Computed values

amorphous InGaZnO4 with a surface OH density of 6.9 nm⁻², band of the bend of OH bonded to In and Zn (mixed with the bend of OH bonded to two Zn; the lower in wavenumber of 2 such; one mode per cell), 1.2 nm² cell; rev-vdW-DF2 (remark: such values missed their lab check in r2SCAN+rVV10; one small patch, and a learned potential made the glass); harmonic vibrational frequency: 676 1/cm